Calculated properties

| formula | case | method | remark | result |
|---|---|---|---|---|
| cubic BN (F-43m) doped with O on 6.25% of the N sites (5.3×10²¹ cm⁻³) | without spin-orbit coupling, periodic arrangement of neutral dopant atoms, undoped bulk r2SCAN cell dimensions | HSE06 on r2SCAN geometries | not checked against measurements | rms electron–defect scattering matrix element of the dopant multiplied by supercell volume Ω, for q = 1.74 Å⁻¹ at 0.00 eV from the conduction band edge 97 eV Å³ |
| 2H-MoTe2 (space group P63/mmc) with S replacing 2.08% of the Te atoms (5.4×10²⁰ cm⁻³) | bulk layered compound, periodic impurities in the neutral charge state, lattice vectors from r2SCAN+rVV10 before doping, SOC off | LAK on r2SCAN+rVV10 geometries | not checked against measurements | rms electron–defect scattering matrix element of the dopant multiplied by supercell volume Ω, for q = 0.59 Å⁻¹ at 0.02 eV from the conduction band edge 2 eV Å³ |
| crystalline InGaZnO4 (R3m) containing 7.7×10²⁰ cm⁻³ of substitutional B on 6.25% of the In positions | Ga and Zn in different layers, q = 0 dopant with periodic images, r2SCAN lattice of the undoped host, site point group 3m, no SOC | TASK on r2SCAN geometries | not checked against measurements; another form is close in energy, and other methods may prefer it | rms electron–defect scattering matrix element of the dopant multiplied by supercell volume Ω, for q = 0.60 Å⁻¹ at 1.09 eV from the conduction band edge 72 eV Å³ |
| heavily doped InSb (F-43m) with 3.12% substitution of Sb by Se ([Se] = 4.5×10²⁰ cm⁻³) | neutral dopant repeated periodically, cell clamped at the dopant-free r2SCAN+rVV10 lattice, SO coupling ignored | TASK on r2SCAN geometries | not checked against measurements | rms electron–defect scattering matrix element of the dopant multiplied by supercell volume Ω, for q = 0.83 Å⁻¹ at 0.74 eV from the conduction band edge 240 eV Å³ |